First-principles data

compound; symmetry; system; functional; E_vac − E_CBM [eV]
Cs6O2ICl; P-6m2, no. 187; (11-20) surface plane, 8.1 Å thick film; DFT (LDA); 1.44